Simulation summary

## clean TiN(100), tricarbonyl(trimethylenemethane)ruthenium adsorbed on a full inhibitor layer of 1,3-dimethylimidazol-2-ylidene (bound by IMe → C5H7N2* + ½ H2; 3.4 per nm²), less one molecule per cell,, 1.78 nm² supercell
transition-state theory on optB88-vdW//r²SCAN+rVV10 results
remark: not checked against measurements; with estimated vibrations
Arrhenius E_a for molecular desorption at 250 °C: 0.78 eV
150 °C rate constant for desorption as the intact molecule, as log10(k/s⁻¹): 8.3
250 °C rate constant for desorption as the intact molecule, as log10(k/s⁻¹): 10.1
350 °C rate constant for desorption as the intact molecule, as log10(k/s⁻¹): 11.3

## Cu (111), bare, reaction C12H28NSi* + H2O → SiMe2(nOct)(NMe2) + OH* at a full inhibitor layer of (dimethylamino)dimethyl(octyl)silane (bound by SiMe2(nOct)(NMe2) → SiC12H28N* + ½ H2; 1.3 per nm²), A = 1.48 nm², P = 10 Pa
transition-state theory on optB88-vdW//r²SCAN+rVV10 results
remark: r2SCAN+rVV10 missed its lab check on layers' densities and losses; crowded by its periodic images
Arrhenius activation energy E_a with the adsorbed state as initial state, T = 250 °C: 0.82 eV
log10 k_fwd (k_fwd in s⁻¹, adsorbed reactant) at 250 °C: 3.2
log10 of the reverse rate constant in s⁻¹ at 250 °C: -0.4
log10 of the reaction probability per impingement at T = 250 °C: -8.9